First-principles data

According to LAK ΔSCF on r2SCAN geometries, the metal atom (of those within 4 Å) whose 1s level changes most at interstitial H (charge +1) in amorphous InGaZnO4 of low density (4.75 g/cm³) (remark: not checked against measurements; a learned potential made the glass; some sites aren't minima in HSE06; some sites include a lasting rearrangement of the glass) has a 1-sigma scatter of the Zn 2p core-electron binding energy shift (ΔCEBE) across 11 sites where the atom concerned is zinc of 0.32 eV.